VTaHfC₂ (space group No. 160), Ta_Hf[0] defect, periodic cell with 35 atoms
functional: rMS-RPBEl
density of states N(E) averaged over approximately EF ± 0.4 eV: 0.376 states/eV per atom

PbFCl-type BaFI, S_I defect, 12.5% S doping
functional: DFT (PBEsol)
net spin magnetization integrated over the cell: 1 μ_B
max. atomic spin moment ms: 0.423 μ_B

ordered Na₀.₇₅Li₀.₂₅S (space group No. 21)
functional: optB88-vdW
enthalpy of formation: -1.01 eV per atom

CuSn₃O₄, As_O defect (next to 1 Cu) in a sheet, 12.5% As doping
functional: DFT (r2SCAN)
height difference Δz between the highest and lowest atoms: 2.590 Å
d_avg (doped site to nearest atom): 2.270 Å
per-atom area change ΔA/A0: 6.338 %

Heusler SnNi₂Zr, (110) surface, 6.6-Å-thick slab
functional: BEEF-vdW
workfunction: 4.29 eV

Rb2RhCo2S4 (space group Fmmm), Fe substituting for Co, 1 in 8
functional: vdW-DF-cx
net spin magnetization integrated over the cell: 13 μ_B
max. atomic spin moment ms: 2.206 μ_B

Pt₇Ti (space group No. 139), (100) surface, 3.9-Å-thick slab
functional: PBEsol+DMFT
maximum dynamically screened moment of a d shell in the paramagnetic state: 0.031 μ_B
largest unscreened (instantaneous) d-shell local moment: 1.534 μ_B
quasi-particle mass in units of the bare band mass: 1.010

Ru9Ir5 (space group P3m1), Co substituting for Ru (site 4 of 9), 11.1% Co
functional: rVV10
density of states N(E) averaged over approximately EF ± 0.4 eV: 0.956 states/eV per atom
DOS spin polarization near EF: -1.46 %
max. atomic spin moment ms: 1.379 μ_B

Al₅Mo (space group No. 167), As_Al defect (next to 9 Al and 3 Mo), 1 out of 40
functional: DFT (r2SCAN)
length of lattice vector a: 4.904 Å
c: 26.27 Å
⟨dNN⟩ (dopant site, 12-fold coordination): 2.798 Å
volume change per atom: 0.292 %

niobium pentoxide (space group No. 59)
functional: HSE06+D3
volumetric mass density: 4.588 g cm⁻³
average nearest-neighbor distance ⟨dNN⟩: 1.844 Å
length of lattice vector a: 3.797 Å
lattice parameter b: 12.86 Å
c: 3.940 Å
avg. distance from Nb to its 5 NNs: 1.957 Å
measured: Nb2O5 (phase not stated): density 4.47 g/cm³ (given as specific gravity)

IrNi3 (space group P4/mmm), (110) surface, 11.0 Å film
functional: rev-vdW-DF2+SOC
net spin moment: 0.32 μB per atom

Ir3Ga2Al (space group P4/mmm), (110) surface, 8.5 Å film
functional: optB88-vdW
remark: doubtful
density of states N(E) averaged over approximately EF ± 0.2 eV: 0.458 states/eV per atom

RhScAs (space group No. 189), (10-10) surface, 5.7-Å-thick slab
functional: HSE03
calculated bandgap: 0.00 eV

4H-silver, (10-11) surface, 6.6-Å-thick slab
functional: EAM (force field)
surface energy: 0.68 J/m²
measured: Ag (Fm-3m): mean surface energy 1.1 J/m² (solid-vapour, at the melting point)

ilmenite NiTiO3 (space group R-3), Bi substituting for Ti, 1 in 8
functional: DFT-LDA
remark: not the ground state; doubtful: it includes the strain energy of another functional's geometry
substitution energy E_sub: 7.36 eV

Ba₄N₂HBr (space group No. 166), (11-20) surface, 10.0-Å-thick slab
functional: r²SCAN+D3(BJ)-ATM
surface energy: 0.62 J/m²